First-principles data

formula  symmetry  system  functional  remark  result
the reaction HCl* → Cl* + H* on Ni-terminated δ-Ni2Si(100) (axes b < a < c) precovered with 5.7 Cl per nm²  -  1.05 nm² cell  optB88-vdW//rev-vdW-DF2  not checked against measurements; an adsorbed state may be short-lived  ΔEr (each adsorbed species calculated separately) -0.43 eV
gas-phase protolysis TiH(CH3)Cp2 + H2 → TiH2Cp2 + CH4  -  -  ωB97X-D3(BJ)  -  newly formed Ti–H bond distance in product 1 1.68 Å; Mayer bond order of the new Ti-H bond in the first product 0.88; Hirshfeld atomic charge of titanium in product 1 0.23 e; length of the new hydrogen–carbon bond in the second reaction product 1.10 Å; Mayer bond order of the new H-C bond in the second product 1.00
InAlP2 (P-4m2) with Be on 12.5% of the Al sites (1.4×10²¹ cm⁻³)  -  ordered alloy, periodic array of neutral dopants, at the undoped r2SCAN lattice, no spin-orbit coupling  HSE06 on r2SCAN geometries  not checked against measurements  doped-to-undoped band velocity ratio at the Fermi surface, corrected for supercell band folding 1.02; Bloch spectral weight of the unfolded band at the Fermi level EF 95 %; contribution of beryllium orbitals to the band on the Fermi surface (FS) 1.3 %; projection of the pristine host band onto the atom the dopant replaces, at the Fermi surface 0.7 %
HfO4Zr  Pc, monoclinic  Ta_Hf-V_O pair, polar orthorhombic phase, Hf and Zr in alternate (001) planes, charge 0, spin 1/2, on the O site with 2 Hf and 2 Zr at a mean 2.19 Å, about C1 symmetry, nucleus: Zr with 6 O at 2.07 to 2.36 Å, 3.27 Å from the atom with the most spin  r2SCAN on HSE06 geometries  -  site spin magnetisation (Voronoi-cell integration) 0.072 electrons
aminated m-HfO2(001) (bridging NH2: 3.8 nm⁻², bridging OH: 3.8 nm⁻²)  -  band of the bend of OH bonded to two Hf (the higher in wavenumber of 2 such; one mode per cell) at the reacting site after the step N-H* + SiMe3(NMe2) → N-SiMe3* + HNMe2, 1.1 nm² supercell  GGA-PBEsol  such values missed their lab check in r2SCAN+rVV10; the product may have lower forms  harmonic frequency 1222 cm-1
amorphous indium gallium zinc oxide with an atomic ratio of In:Ga:Zn = 10:1:1  -  O atom (bonded to 3 In and 1 Zn; 3.07 Å from the defect) at an O vacancy with one H 2.5 Å away (charge -1; as H on metal; the missing O was bonded to 3 In and 1 Ga; the metals nearest to the vacant site are Ga at 1.6 Å, In at 2.1 Å, In at 2.2 Å, In at 2.4 Å and In at 3.6 Å)  LAK on r2SCAN geometries  such values missed their lab check; a learned potential made the glass; the structure isn't a minimum in HSE06; metals trap two of the electrons, and in HSE06 such forms are almost never as stable as charge +1  ¹⁷O NMR quadrupolar coupling parameter C_Q 3.15 MHz
Pca2₁ Hf0.5Zr0.5O2 with Sr on 6.25% and Nb on 12.5% of the cation sites  -  zero stress, single Hf13Zr13Nb4Sr2O64 SQS, homogeneous polarization switching via Pbcm, O ions crossing the cation planes  r2SCAN+rVV10  this method missed its lab check; real films switch at far lower fields  intrinsic switching field from the maximum slope of the energy path, forward 13.4 MV/cm; intrinsic switching field from the maximum slope of the energy path, backward 15.6 MV/cm
Mg3CdTe4  P-43m  B on Te's site, an ordered alloy  DD-RSH-CAM  spin-orbit coupling matters here, and is left out  charge-state transition level (+2/+3) referenced to the VBM 0.89 eV; charge-state transition level (+2/+3) under the CBM 2.46 eV; charge-state transition level (0/+2) referenced to the VBM 1.10 eV; charge-state transition level (0/+2) under the CBM 2.25 eV; charge-state transition level (-1/0) referenced to the VBM 1.74 eV; charge-state transition level (-1/0) under the CBM 1.62 eV
the reaction AlH(CH3)2* → Al(CH3)2* + H* on Al-terminated Al3Ti(110) precovered with 8.6 Br per nm²  -  1.4 nm² cell  harmonic transition-state theory on rev-vdW-DF2  this method missed its lab check on clean surfaces' barriers; the layer has a lower arrangement that the search missed; the surface itself rearranges; counts from the reactant's rearranged layer; may include a further rebuilding of the surface; a lower path, on which other bonds change too, may exist; any barrier to entering the layer is left out  log10(reaction probability per collision from the gas) at 300 °C, site blocking by the layer ignored -0.9
zincblende GeSi  F-43m, cubic  point defect Au_Si, an ordered alloy, charge 0, spin 1/2, about Cs symmetry, nucleus: Si with 4 Ge at 2.40 to 2.42 Å, 4.5 Å from the atom with the most spin, mean of 2 alike  PBEsol on HSE06 geometries  not the lowest state that a search found; the ground state is unsure; sensitive to the k-mesh; the isotropic part lacks core polarization  A_iso(²⁹Si) -8.44 MHz; anisotropic part b of the silicon-29 hyperfine interaction (where A∥ = a + 2b) -1.96 MHz
single O atom inserted into amorphous Cu50Zr50  -  mean over sampled cells, zero-point vibrations neglected  RPBE on rescaled r2SCAN geometries  not checked against measurements; for H in metallic glasses such barriers are mostly above the measured ones; a learned potential made the glass  overall activation barrier per atom for permeation from triplet O2 in the gas phase -3.36 eV
3C-SiC  F-43m  C on Si's site next to a vacancy of Si, in its lowest form at each charge  HSE  the spin is unsure; not checked against measurements  charge-state transition level (-1/0) referenced to the VBM 1.50 eV; pressure coefficient of the (0/-1) transition level relative to the valence band maximum -6 meV/GPa; shift per unit pressure of the (0/-1) trap depth measured from the conduction band edge, EC − ET 3 meV/GPa